DFT results

| formula | symmetry | functional | remark | result |
|---|---|---|---|---|
| Sc3InS6 | R3, No. 146 | strained cells' levels (r2SCAN, without spin-orbit coupling) | - | valence-band deformation potential 2.2 eV |
| NdGd3Ge4O14 | R-3m, No. 166 | HSE06 hybrid DFT | 4f levels left out | calculated min. direct gap 4.89 eV |
| Zr3Zn | Pm-3m, No. 221 | r2SCAN+rVV10 | - | density 6.95 g/cm3; decomposition energy (negative if stable) 34 meV atom⁻¹; atomization energy per atom 5.03 eV/atom; DOS at the Fermi level 0.72 per eV per atom |
| (3 3 1)-oriented Rb2GeCl6 surface | Fm-3m, No. 225 | r2SCAN+rVV10 | - | surface energy γ 0.2 J m-2 |